Computed values

SnCu2Sc2 (Cmmm, no. 65)
functional: DFT (r2SCAN)
permittivity at 633 nm (ε1): -0.61
permittivity at 633 nm (ε2): 17

BaSn2Sb2 (R-3m)
functional: r2SCAN+rVV10
permittivity at 633 nm (ε1): 23
permittivity at 633 nm (ε2): 22

Hf3Rh5 (Pbam)
functional: DFT (r2SCAN)
permittivity at 633 nm (ε1): 3.5
permittivity at 633 nm (ε2): 26

Rh3HoC (Pm-3m, no. 221)
functional: DFT (r2SCAN)
permittivity at 633 nm (ε1): 16
permittivity at 633 nm (ε2): 21

AlGaPt2Ca (I-4m2, no. 119)
functional: DFT (r2SCAN)
permittivity at 633 nm (ε1): -15
permittivity at 633 nm (ε2): 13

Zn6AuNi (P4/mmm, no. 123)
functional: DFT (r2SCAN)
permittivity at 633 nm (ε1): -13
permittivity at 633 nm (ε2): 21

AuRhMg4 (C2/m, no. 12)
functional: DFT (r2SCAN)
permittivity at 633 nm (ε1): -4.3
permittivity at 633 nm (ε2): 15

Al3Ca2 (Fdd2, no. 43)
functional: DFT (r2SCAN)
permittivity at 633 nm (ε1): -11
permittivity at 633 nm (ε2): 20